DFT results

La2P4O8BrCl (I4/mmm) / DFT-PBEsol / mean density of states in a window of roughly ±0.4 eV centred on EF: 0.080 states/eV per atom
rhombohedral CoIrZr2 (R-3m) / DFT-PBEsol / mean density of states in a window of roughly ±0.4 eV centred on EF: 0.754 states/eV per atom / highest spin moment of any atom: 1.124 μ_B